Computed values

* Mg3BN3 in #123, +2.4% [001] uniaxial strain: hybrid DFT (HSE06) calculated electronic band gap 1.43 eV
* CrN in P-6m2: PBEsol+DMFT calculated electronic band gap 0.00 eV
* PdZn in #12: hybrid DFT (HSE06) calculated electronic band gap 0.00 eV
* Bi2O2S in P-3m1: hybrid DFT (HSE06) calculated electronic band gap 2.39 eV
* V2SbS in #160: hybrid DFT (HSE06) calculated electronic band gap 0.00 eV
* TaWMo2As4 in #38, at the lattice parameters of TaWMo2P4: TPSS calculated electronic band gap 0.00 eV
* Zn2In3 in #164: DFT-PBEsol calculated electronic band gap 0.00 eV
* Ga3Al2N4P in #160, -0.5% (10-10) biaxial strain: DFT (r2SCAN) calculated electronic band gap 0.00 eV
* CuCd2GaTe4 in #121: hybrid DFT (HSE06) calculated electronic band gap 1.32 eV
* ScF3 in #164: B1WC calculated electronic band gap 7.71 eV
* Al3GaO4 in #1, -1.2% [001] uniaxial strain: hybrid DFT (HSE06) calculated electronic band gap 3.42 eV
* KBSiS4 in #82: TASK calculated electronic band gap 4.49 eV